crystal  space group  case  functional  remark  result
Pb3Hg2S4Se  I-4m2  -  DFT-r2SCAN  -  ΔHf -0.33 eV atom⁻¹
tetragonal Fe5BGe2  I4/mcm, #140  -  PBEsol+DMFT  -  maximum long-time d-shell magnetic moment in the paramagnetic phase 1.357 μ_B; largest instantaneous d-electron local moment 2.107 μ_B; quasiparticle mass enhancement 2.735
Pt3AgAu  P1  -  DFT-r2SCAN  -  ΔHf -0.01 eV atom⁻¹
Na2BePbP2  P3m1  -3% biaxial strain in the (0001) plane, other dimensions held  PET-OMAD-S (machine-learned potential)  -  elastic strain energy 16.91 meV atom⁻¹; mean in-plane stress (negative in compression) -4.490 GPa
monoclinic TiNiAl6  C2/m, #12  C2/m site ordering, fraction of unlike pairs = 50%  BLYP  -  density of states N(E) averaged over approximately EF ± 0.4 eV 0.435 states/eV per atom
rhombohedral Ti3In2  R-3m, #166  -  DFT-PBEsol  -  ΔHf -0.14 eV atom⁻¹
MoRu8  I4/mmm  -  GFN1-xTB (tight binding)  -  G_VRH 120.6 GPa; aggregate Young's modulus Y (VRH) 297.4 GPa; C11 378.9 GPa; C12 53.71 GPa; C13 126.9 GPa; C33 299.6 GPa
orthorhombic AlB4As5  Imm2, #44  -  DFT-r2SCAN  doubtful  directional harmonic mean hole mass ⟨1/mh*⟩⁻¹ 0.268 m_0
ferroelectric orthorhombic zirconia  -  +3% equibiaxial strain in (010)  PET-MAD-S 1.6 (machine-learned potential)  -  elastic strain energy 20.34 meV atom⁻¹; mean in-plane stress (negative in compression) 8.520 GPa
monoclinic Pb2CuWO6  C2/m, #12  -  TASK  -  largest local magnetic moment (spin contribution) 0.706 μ_B
trigonal Ce2O2S  P-3m1, #164  +2% equibiaxial strain in (0001)  SevenNet-l3i5 (machine-learned potential)  -  mean atomic volume 18.8 Å^3/atom
rhombohedral lanthanum yttrium oxide (LaYO3)  R-3, #148  at p = 9 GPa  DD-r²SCANH  -  calculated lowest direct bandgap 6.795 eV
monoclinic SrPtSbAs  Cm, #8  -  DFT-r2SCAN  doubtful: it includes the strain energy of another functional's geometry  total-energy difference E − E(ordered Amm2) -1.106 meV atom⁻¹
monoclinic C6H14O5  C2, #5  at p = 4.5 GPa  HSE06+D3(BJ)  -  calculated bandgap energy 7.73 eV
orthorhombic PbHg3Te4  Amm2, #38  Imm2-ordered  DFT-HSE06  doubtful: a label or description may not fit the structure that was computed  calculated bandgap energy 0.00 eV
trigonal AlB2N2P  P3m1, #156  at p = 6 GPa  DFT-HSE06  -  calculated lowest direct bandgap 1.968 eV
orthorhombic hafnium oxide (HfO2)  Pmn21, #31  under +3.38% shear between [100] and [010]  DFT-HSE06  doubtful  directional harmonic mean hole mass ⟨1/mh*⟩⁻¹ 2.975 m_0
PtCoCu2Al6  P3m1  -  mBEEF  doubtful: it includes the strain energy of another functional's geometry  ΔHf -0.59 eV atom⁻¹
rhombohedral La2ScTe  R-3m, #166  -  DFT-r2SCAN  -  Debye temperature derived from elastic moduli 195.3 K
hexagonal MoIr3  P63/mmc, #194  +3% strain along the [1-100] axis, no transverse cell relaxation  DFT-r2SCAN  -  average nearest-neighbor distance 2.722 Å; minimum distance from Ir to its nearest neighbors 2.721 Å; longest Ir–X distance (X = first-shell neighbor) 2.822 Å
TiMnO4  P21/c  +2% biaxial strain in the (001) plane  TPSS  -  net spin moment 0.00 μB per atom
ReMoS4  -  sheet  DFT-r2SCAN  -  E_vac − EF 4.53 eV
trigonal V2SnO6  P-31m, #162  antiferromagnetic order between adjacent (11-20) planes  DFT (LDA)  -  calculated bandgap energy 0.00 eV
Cd2GeSiAs4  I-42m  -  PET-MAD-S 1.6 (machine-learned potential)  without LO-TO splitting  ω_max(Γ) 375 cm^-1